First-principles data

* hexagonal Hg3Mg5 in P63/mcm, No. 193: rev-vdW-DF2 electronic density of states near the Fermi level (within about 0.4 eV) 0.313 states/eV per atom
* monoclinic Al5Mo in C2/c, No. 15, germanium dopant on an aluminum site (next to 10 Al and 2 Mo), substitution level 1/30: DFT-r2SCAN electronic density of states near the Fermi level (within about 0.4 eV) 0.265 states/eV per atom
* fcc Ir in Fm-3m, neutral C interstitial, 27-atom cell: DFT-PBEsol electronic density of states near the Fermi level (within about 0.4 eV) 0.957 states/eV per atom
* cubic AuGaLi2 in F-43m, No. 216, neutral antisite lithium on the gallium sublattice, periodic cell with 32 atoms: vdW-DF-cx electronic density of states near the Fermi level (within about 0.4 eV) 0.296 states/eV per atom
* cubic Ti (titanium) in Im-3m, No. 229: DFT (LDA) electronic density of states near the Fermi level (within about 0.4 eV) 2.061 states/eV per atom
* NbSSe in P-6m2: rVV10 (remark: doubtful) electronic density of states near the Fermi level (within about 0.4 eV) 0.707 states/eV per atom
* HfZr4 in P-6m2, Y substituting for Hf, 25% Y: DFT (LDA) electronic density of states near the Fermi level (within about 0.4 eV) 1.168 states/eV per atom
* GeSi3 in R-3, Sb substituting for Ge, 1 in 8: DFT-PBEsol electronic density of states near the Fermi level (within about 0.4 eV) 0.200 states/eV per atom
* trigonal SSe3Ti2 in P3m1, No. 156: PBE+D3(BJ) electronic density of states near the Fermi level (within about 0.4 eV) 0.406 states/eV per atom
* orthorhombic Fe7Ni in Cmmm, No. 65: DFT-r2SCAN electronic density of states near the Fermi level (within about 0.4 eV) 0.507 states/eV per atom, spin polarization near the Fermi level -42.77 %, largest on-site spin moment 2.832 μ_B
* orthorhombic NbSe8W3 in Pmm2, No. 25: GFN1-xTB (tight binding) electronic density of states near the Fermi level (within about 0.4 eV) 0.304 states/eV per atom
* Li4Rh2ZnPb in R3m, neutral Li vacancy (site 4 of 4), 32-atom cell: DFT-PBEsol electronic density of states near the Fermi level (within about 0.4 eV) 0.355 states/eV per atom
* NbWMo2Se8 in P-6m2: GFN1-xTB (tight binding) electronic density of states near the Fermi level (within about 0.4 eV) 0.284 states/eV per atom
* rhombohedral CHf2N3Zr2 in R-3m, No. 166, boron dopant on a nitrogen site (next to 3 Hf and 3 Zr), substitution level 1/12: WC electronic density of states near the Fermi level (within about 0.4 eV) 0.280 states/eV per atom
* trigonal InN5SbSc5 in P3m1, No. 156, zinc dopant on a scandium site (site 5 of 5), substitution level 1/15: DFT-PBE electronic density of states near the Fermi level (within about 0.4 eV) 0.165 states/eV per atom
* TaNbW2Se8 in P-6m2, neutral Ta interstitial, 36-atom cell: DFT (LDA) electronic density of states near the Fermi level (within about 0.4 eV) 0.394 states/eV per atom
* tetragonal AgTi in P4/nmm, No. 129, neutral missing silver atom, periodic cell with 32 atoms: DFT-r2SCAN electronic density of states near the Fermi level (within about 0.4 eV) 0.466 states/eV per atom
* cubic CsO6RbSb2 in Fm-3m, No. 225, tin dopant on an antimony site, dopant: Sn, 25%: DFT-PBEsol electronic density of states near the Fermi level (within about 0.4 eV) 0.344 states/eV per atom
* monoclinic AlGa in C2/m, No. 12, neutral missing aluminum atom, periodic cell with 36 atoms: DFT-PBE electronic density of states near the Fermi level (within about 0.4 eV) 0.392 states/eV per atom
* CSnTi2 MAX phase, neutral missing titanium atom, periodic cell with 32 atoms: LAK electronic density of states near the Fermi level (within about 0.4 eV) 0.364 states/eV per atom
* tetragonal Al9Nb3Ti4 in P4/mmm, No. 123, neutral antisite titanium on the aluminum sublattice (next to 8 Al and 4 Ti), periodic cell with 32 atoms: DFT-r2SCAN electronic density of states near the Fermi level (within about 0.4 eV) 0.588 states/eV per atom
* monoclinic CuBr2 (copper(II) bromide) in C2/m, No. 12, aluminum dopant on a copper site, doped with 16.7% aluminum and biaxially strained by -0.8% in the (001) plane: GFN1-xTB (tight binding) (remark: doubtful: the average over energy may be far from the value at the Fermi level itself, and can even change the other way) electronic density of states near the Fermi level (within about 0.4 eV) 0.803 states/eV per atom
* hexagonal AlBaSi in P-6m2, No. 187, lanthanum dopant on a barium site, substitution level 1/8: optB88-vdW electronic density of states near the Fermi level (within about 0.4 eV) 0.483 states/eV per atom
* TiNbW2S4Se4 in P-6m2, Sb substituting for Se (site 1 of 2), 25% Sb: DFT (LDA) electronic density of states near the Fermi level (within about 0.4 eV) 0.543 states/eV per atom
* IrO2 in P42/mnm: r²SCAN+D3(BJ)-ATM electronic density of states near the Fermi level (within about 0.4 eV) 0.463 states/eV per atom
* Co2NiCu2Al5 in P4mm: DFT-r2SCAN electronic density of states near the Fermi level (within about 0.4 eV) 0.293 states/eV per atom, spin polarization near the Fermi level 5.15 %, largest on-site spin moment 0.754 μ_B
* TiBe in Imma: TPSS electronic density of states near the Fermi level (within about 0.4 eV) 0.756 states/eV per atom
* hexagonal Co3Ru in P63/mmc, No. 194: DFT-PBEsol electronic density of states near the Fermi level (within about 0.4 eV) 1.442 states/eV per atom, spin polarization near the Fermi level 16.81 %, largest on-site spin moment 0.900 μ_B
* orthorhombic FeNi in Fmmm, No. 69: DFT-r2SCAN electronic density of states near the Fermi level (within about 0.4 eV) 0.723 states/eV per atom, spin polarization near the Fermi level -62.74 %, largest on-site spin moment 2.927 μ_B; vs lab value: Fe0.5Ni0.5 (alloy, Fm-3m): ordered moment 2.54 μB (single crystal, for Fe, 300 K, disordered, neutron scattering)
* tetragonal Ge2PbSi in P-4m2, No. 115: DFT-PBE electronic density of states near the Fermi level (within about 0.4 eV) 0.100 states/eV per atom
* tetragonal Al4NiPt in I422, No. 97: MS2 electronic density of states near the Fermi level (within about 0.4 eV) 0.397 states/eV per atom
* trigonal GeSiSn2 in P3m1, No. 156, arsenic dopant on a tin site (site 3 of 4), substitution level 1/16: DFT-PBE electronic density of states near the Fermi level (within about 0.4 eV) 0.160 states/eV per atom